DFT results

| Compound | Functional | Remark | Result |
|---|---|---|---|
| GaSe (0001) [P6₃/mmc] covered by cubic TaC (100) | r²SCAN+rVV10 with HSE06 band edges | this method failed a lab check: a barrier's change between two metals on one substrate | n-type SBH 0.137 eV; p-type SBH 1.66 eV |
| P63/mmc Dy(0001) on P63/mmc WS2(0001) | r²SCAN+rVV10 with HSE06 band edges | this method failed a lab check: a barrier's change between two metals on one substrate; 4f levels left out | n-type SBH 0.550 eV; p-type SBH 0.954 eV |
| Ti (0001)/YF₃ (111) | r²SCAN+rVV10 with HSE06 band edges | - | n-type SBH 2.99 eV |
| Fm-3m TiC(100) on P-62m CaAgP(10-10) | r²SCAN+rVV10 with HSE06 band edges | this method failed a lab check: a barrier's change between two metals on one substrate | n-type SBH 0.0937 eV; p-type SBH 0.0482 eV |
| Rh (001)/quartz-structured SiO₂ (0001) | r²SCAN+rVV10 with HSE06 band edges | - | n-type SBH 2.87 eV |
| interface between Ti₅Si₃ and InAlP₂ (110) | r²SCAN with HSE06 band edges | this method failed a lab check: a barrier's change between two contacts on one III–V crystal; this method failed a lab check: a barrier's change between two nitrides or other such compounds on Si or Ge | n-type SBH 0.847 eV; p-type SBH 1.39 eV |
| hexagonal NaO (101̄0) covered by cubic Nb₃Sn (110) | r²SCAN+rVV10 with HSE06 band edges | this method failed a lab check: a barrier's change between two metals on one substrate | n-type SBH 0.635 eV; p-type SBH 3.34 eV |
| NbN (100)/ML MoSSe (S side down) contact | r²SCAN+rVV10 with HSE06 band edges | this method failed a lab check: a barrier's change between two contacts, against spectra | n-type SBH 0.349 eV; p-type SBH 1.60 eV |
| P63/mmc Ti2GaC(0001) on P-3m1 Ge2Sb2Te5(0001) | r²SCAN+rVV10 with HSE06 band edges | this method failed a lab check: a barrier's change between two metals on one substrate | n-type SBH -0.0993 eV; p-type SBH 0.432 eV |
| Cd(0001) on ZrO2(001) (tetragonal zirconia structure) | r²SCAN+rVV10 with HSE06 band edges | - | n-type SBH 0.743 eV |
| bixbyite Dy₂O₃ (110) covered by hexagonal Ho (101̄0) | r²SCAN+rVV10 with HSE06 band edges | this method failed a lab check: a barrier's change between two metals on one substrate; 4f levels left out | n-type SBH 0.986 eV; p-type SBH 4.51 eV |
| orthorhombic Ca₂Si (100) covered by trigonal Ti₂O (101̄0) | r²SCAN+rVV10 with HSE06 band edges | this method failed a lab check: a barrier's change between two metals on one substrate | n-type SBH -0.0585 eV; p-type SBH 0.735 eV |
| rhombohedral GeTe (112̄0) covered by cubic LuRh₂ (110) | r²SCAN+rVV10 with HSE06 band edges | this method failed a lab check: a barrier's change between two metals on one substrate | n-type SBH 0.681 eV |
| R-3m PdCoO2(01-12) on Pm-3m Mg3NF3(100) | r²SCAN+rVV10 with HSE06 band edges | this method failed a lab check: a barrier's change between two metals on one substrate | n-type SBH 3.02 eV; p-type SBH 2.47 eV |
| I41md NbAs(101) on F-43m CdTe(110) | r²SCAN+rVV10 with HSE06 band edges | this method failed a lab check: a barrier's change between two metals on one substrate | n-type SBH -0.128 eV; p-type SBH 1.42 eV |
| orthorhombic Gd₃GaO₆ (110) covered by tetragonal TiAlN₂ (001) [rock salt (100)] | r²SCAN+rVV10 with HSE06 band edges | this method failed a lab check: a barrier's change between two metals on one substrate; 4f levels left out | n-type SBH 0.458 eV; p-type SBH 4.87 eV |